Computed values

According to transition-state theory on HSE06-D3(BJ)//r2SCAN+rVV10, MoO2Cl2 adsorbed on a full inhibitor layer of butylphosphonic acid (bound by BuPO3H2 + OH* → PC4H10O3* + H2O; 3.4 per nm²), less one molecule per cell, on amorphous SiO2 with 4.1 OH per nm² (1.45 nm² cell) (remark: not checked against measurements; one patch of a glass that a learned potential made; the slab has a lower form; with estimated vibrations) has an Arrhenius E_des for intact molecular desorption at 400 °C of 1.28 eV, a base-10 logarithm of the rate constant for desorption of the intact molecule in s⁻¹ at 250 °C of 4.9, a base-10 logarithm of the rate constant for desorption of the intact molecule in s⁻¹ at 400 °C of 7.7 and a base-10 logarithm of the rate constant for desorption of the intact molecule in s⁻¹ at 550 °C of 9.4.